Relaxed structures from a DFT study of the aqueous equilibrium [Ta(C2O4)2(OH)2(H2O)]⁻ + C2H2O4 ⇌ [Ta(C2O4)3(H2O)2]⁻ + H2O; ligand, in any protonation state: oxalate

They can include metastable forms and fragments. Learned potentials proposed many of the starting structures.

A dissolved species (6 C, 4 H, 14 O and 1 Ta atoms, charge -1, singlet), relaxed in B3LYP-D4 in a continuum of water:
25
pbc="F F F"
Ta 0.032 0.774 0.387
O 1.501 -2.693 -0.844
C 0.316 -2.973 -1.352
O 0.131 -3.949 -2.044
C -0.857 -1.997 -1.029
O -0.578 -1.067 -0.176
O -1.936 -2.172 -1.561
O -1.737 1.114 1.418
C -1.91 0.714 2.647
O -2.909 0.892 3.316
C -0.662 -0.033 3.182
O 0.277 -0.083 2.282
O -0.6 -0.499 4.304
O 0.995 0.79 -1.484
C 0.396 1.222 -2.552
O 0.868 1.253 -3.674
C -1.036 1.719 -2.231
O -1.319 1.584 -0.966
O -1.781 2.177 -3.077
O 0.808 2.386 0.855
O 2.02 -0.236 0.523
H 1.527 -1.862 -0.315
H 1.352 3.172 0.99
H 2.364 -0.372 1.425
H 2.736 0.14 -0.022

A dissolved species (6 C, 4 H, 14 O and 1 Ta atoms, charge -1, singlet), relaxed in B3LYP-D4 in a continuum of water:
25
pbc="F F F"
Ta 0.107 -0.029 0.015
O 1.071 -1.84 -0.529
C 0.536 -2.653 -1.386
O 1.002 -3.716 -1.755
C -0.815 -2.108 -1.905
O -1.1 -0.953 -1.358
O -1.508 -2.692 -2.712
O 0.572 1.728 0.994
C 0.103 2.884 0.602
O 0.207 3.929 1.21
C -0.61 2.768 -0.772
O -0.613 1.548 -1.207
O -1.082 3.736 -1.341
O -0.305 -1.243 1.607
C -1.41 -1.188 2.306
O -1.679 -1.897 3.253
C -2.343 -0.086 1.76
O -1.806 0.511 0.742
O -3.431 0.162 2.248
O 2.037 -0.233 1.115
O 1.621 0.453 -1.528
H 2.576 -0.996 0.841
H 2.615 0.551 1.12
H 1.776 1.373 -1.803
H 2.478 -0.006 -1.516

A dissolved species (6 C, 2 H, 13 O and 1 Ta atoms, charge -1, singlet), relaxed in B3LYP-D4 in a continuum of water:
22
pbc="F F F"
Ta -0.182 0.51 0.067
O -1.722 -2.915 -2.097
C -1.396 -1.973 -1.277
O -0.631 -1.06 -1.582
C -1.969 -1.95 0.15
O -1.536 -0.917 0.794
O -2.725 -2.814 0.545
O 1.254 -0.856 0.561
C 2.348 -1.005 -0.146
O 3.257 -1.765 0.109
C 2.347 -0.062 -1.386
O 1.277 0.669 -1.439
O 3.267 -0.051 -2.185
O 1.101 2.025 0.688
C 0.895 2.708 1.778
O 1.588 3.615 2.194
C -0.379 2.215 2.502
O -0.923 1.22 1.853
O -0.797 2.703 3.533
O -1.299 1.544 -1.019
H -2.34 -3.551 -1.676
H -1.437 1.71 -1.965

A dissolved species (6 C, 2 H, 13 O and 1 Ta atoms, charge -1, singlet), relaxed in B3LYP-D4 in a continuum of water:
22
pbc="F F F"
Ta 0.052 0.089 0
O 0.365 1.554 1.398
C 0.634 2.791 1.069
O 0.88 3.695 1.838
C 0.587 2.967 -0.47
O 0.35 1.817 -1.059
O 0.75 4.027 -1.03
O 1.914 -0.434 0.596
C 2.329 -1.682 0.656
O 3.44 -2.042 0.965
C 1.179 -2.658 0.274
O 0.109 -2.003 -0.073
O 1.309 -3.865 0.307
O -1.284 -0.342 1.466
C -2.544 -0.599 1.209
O -3.377 -0.951 2.013
C -2.847 -0.38 -0.302
O -3.953 -0.497 -0.777
O -1.755 -0.055 -0.951
O 0.741 -0.419 -2.019
H 0.489 -1.277 -2.403
H 0.632 0.263 -2.706

A dissolved species (6 C, 2 H, 13 O and 1 Ta atoms, charge -1, singlet), relaxed in B3LYP-D4 in a continuum of water:
22
pbc="F F F"
Ta -0.081 0.144 -0.189
O -0.03 1.798 0.963
C 0.773 1.921 2
O 0.798 2.858 2.763
C 1.708 0.683 2.115
O 1.441 -0.192 1.191
O 2.566 0.593 2.97
O -1.99 -0.136 -0.812
C -2.902 -0.742 -0.083
O -4.042 -0.961 -0.422
C -2.316 -1.139 1.296
O -1.057 -0.813 1.378
O -2.976 -1.678 2.161
O 0.308 -1.8 -0.731
C 1.302 -2.106 -1.524
O 1.606 -3.218 -1.895
C 2.075 -0.828 -1.961
O 1.502 0.244 -1.472
O 3.061 -0.851 -2.663
O -0.536 1.694 -1.658
H 0.162 2.34 -1.873
H -1.37 2.189 -1.554

A dissolved species (6 C, 4 H, 14 O and 1 Ta atoms, charge -1, singlet), relaxed in B3LYP-D4 in a continuum of water:
25
pbc="F F F"
Ta -0.821 -0.11 0.166
O -1.899 -1.564 1.166
C -1.885 -2.806 0.768
O -2.415 -3.744 1.329
C -1.095 -2.965 -0.564
O -0.646 -1.815 -0.986
O -0.946 -4.035 -1.117
O -0.457 0.718 2.036
C 0.514 0.321 2.809
O 0.771 0.772 3.91
C 1.324 -0.827 2.158
O 0.852 -1.13 0.991
O 2.275 -1.354 2.711
O 0.608 1.11 -0.55
C 1.751 1.675 -0.301
O 2.348 1.658 0.756
C 2.365 2.432 -1.508
O 3.431 2.997 -1.42
O 1.608 2.383 -2.59
O -2.32 1.07 0.431
O -1.566 0.285 -1.896
H 2.035 2.871 -3.322
H -3.072 1.044 -0.184
H -1.635 1.215 -2.175
H -1.128 -0.202 -2.617

A dissolved species (6 C, 6 H, 15 O and 1 Ta atoms, charge -1, singlet), relaxed in B3LYP-D4 in a continuum of water:
28
pbc="F F F"
Ta 0.163 0.433 0.659
O -0.273 2.489 0.175
C 0.694 3.297 -0.092
O 0.591 4.473 -0.415
C 2.08 2.613 0.047
O 1.972 1.372 0.44
O 3.128 3.187 -0.177
O 0.307 0.691 -1.523
C -0.771 0.774 -2.217
O -0.853 1.003 -3.417
C -2.037 0.52 -1.355
O -1.738 0.285 -0.106
O -3.164 0.527 -1.813
O 0.911 -1.322 -0.1
C 0.947 -2.085 -1.14
O 1.93 -2.318 -1.819
C -0.393 -2.766 -1.519
O -0.664 -3.068 -2.656
O -1.179 -2.976 -0.468
O -0.84 -1.301 1.762
O 1.639 -0.44 2.18
O -0.462 1.254 2.3
H -2.017 -3.402 -0.737
H -1.055 -2.017 1.126
H -1.675 -1.065 2.201
H 1.984 0.22 2.806
H 1.235 -1.14 2.722
H -0.462 0.762 3.136

A dissolved species (6 C, 12 O and 1 Ta atoms, charge -1, singlet), relaxed in B3LYP-D4 in a continuum of water:
19
pbc="F F F"
Ta 0.008 0.009 -0.001
O 0.806 -1.749 0.556
C 2.007 -2.121 0.155
O 2.567 -3.149 0.441
C 2.632 -1.032 -0.772
O 1.809 -0.008 -0.896
O 3.718 -1.139 -1.284
O 0.214 0.713 1.873
C 0.182 2.006 2.132
O 0.277 2.518 3.219
C 0.012 2.82 0.811
O -0.086 2.005 -0.223
O -0.027 4.025 0.773
O -0.885 -0.266 -1.782
C -2.127 -0.704 -1.873
O -2.745 -0.886 -2.892
C -2.711 -0.975 -0.452
O -1.828 -0.662 0.476
O -3.822 -1.406 -0.262

A dissolved species with 12 outer waters (6 C, 28 H, 26 O and 1 Ta atoms, charge -1, singlet), relaxed in B3LYP-D4 in a continuum of water:
61
pbc="F F F"
Ta -0.83 -0.241 -0.299
O 0.064 -2.031 -1.014
C -0.543 -2.8 -1.846
O -0.09 -3.841 -2.309
C -1.945 -2.256 -2.2
O -2.168 -1.119 -1.596
O -2.723 -2.83 -2.935
O -0.336 1.552 0.638
C -0.791 2.702 0.258
O -0.61 3.757 0.844
C -1.595 2.587 -1.061
O -1.664 1.364 -1.471
O -2.083 3.557 -1.624
O -1.288 -1.677 1.145
C -2.353 -1.63 1.882
O -2.665 -2.458 2.723
C -3.197 -0.376 1.567
O -2.643 0.334 0.637
O -4.241 -0.119 2.142
O 0.947 -0.493 0.832
O 0.636 0.289 -1.771
H 1.366 -1.398 0.981
H 1.659 0.216 0.785
H 0.963 1.25 -1.791
H 1.481 -0.277 -1.787
O 2.684 1.496 0.734
H 2.374 2.073 1.486
H 3.626 1.328 0.891
O -4.962 -2.501 4.382
H -4.186 -2.439 3.786
H -4.826 -3.326 4.871
O 1.676 2.648 -1.556
H 2.34 2.846 -2.234
H 2.184 2.363 -0.758
O 2.546 -3.674 -1.23
H 3.166 -4.371 -1.491
H 1.682 -3.901 -1.641
O -0.303 -0.519 -4.414
H 0.062 -0.278 -3.543
H -1.185 -0.088 -4.408
O 0.689 0.452 3.661
H 0.279 0.207 2.814
H 1.525 -0.07 3.655
O 2.887 -1.006 -1.893
H 3.474 -0.63 -1.218
H 2.821 -1.965 -1.671
O 3.026 -1.082 3.468
H 3.767 -0.522 3.192
H 2.863 -1.674 2.706
O -1.805 6.288 -1.015
H -1.38 6.386 -0.151
H -1.864 5.317 -1.146
O 2.116 -2.773 1.327
H 1.499 -3.39 1.75
H 2.331 -3.178 0.45
O 1.555 2.939 2.725
H 1.199 2.124 3.154
H 0.801 3.302 2.22
O -2.753 0.827 -4.025
H -2.8 1.676 -4.489
H -2.459 1.055 -3.118

A dissolved species with 12 outer waters (6 C, 28 H, 26 O and 1 Ta atoms, charge -1, singlet), relaxed in B3LYP-D4 in a continuum of water:
61
pbc="F F F"
Ta -0.715 0.554 -0.556
O -0.038 -1.377 -1.162
C -0.686 -2.07 -2.03
O -0.424 -3.216 -2.376
C -1.885 -1.282 -2.602
O -1.989 -0.112 -2.043
O -2.63 -1.717 -3.462
O -0.167 2.199 0.59
C -0.439 3.415 0.233
O -0.223 4.411 0.906
C -1.061 3.472 -1.182
O -1.195 2.299 -1.696
O -1.363 4.534 -1.713
O -1.448 -0.757 0.891
C -2.589 -0.608 1.48
O -3.046 -1.368 2.324
C -3.316 0.664 0.997
O -2.606 1.292 0.119
O -4.409 0.999 1.42
O 0.991 0.056 0.662
O 0.874 0.902 -1.921
H 1.504 -0.802 0.48
H 1.68 0.784 0.764
H 1.312 1.817 -1.868
H 1.643 0.239 -1.946
O 2.795 1.968 0.906
H 3.695 1.681 1.122
H 2.516 2.591 1.63
O 2.547 -2.001 0.345
H 2.148 -2.87 0.088
H 2.91 -2.097 1.261
O 1.393 -4.313 -0.534
H 2.023 -4.895 -0.986
H 0.792 -3.986 -1.241
O -2.233 4.343 -4.385
H -2.138 5.237 -4.746
H -1.935 4.421 -3.452
O -5.636 -1.392 3.48
H -4.754 -1.333 3.058
H -5.642 -2.26 3.909
O 2.107 3.136 -1.488
H 2.858 3.324 -2.071
H 2.499 2.814 -0.64
O -2.364 -4.107 -4.964
H -2.393 -3.313 -4.391
H -1.618 -4.621 -4.619
O 2.929 -0.698 -2.024
H 2.97 -1.166 -1.156
H 3.737 -0.166 -2.072
O 3.22 -2.084 2.987
H 3.953 -1.511 3.259
H 2.396 -1.593 3.242
O 1.796 3.677 2.746
H 2.345 4.448 2.958
H 1.051 4.032 2.213
O 0.85 -0.79 3.443
H 0.189 -1.521 3.503
H 0.733 -0.426 2.545
O -1.015 -2.839 3.6
H -1.768 -2.437 3.114
H -0.733 -3.583 3.047
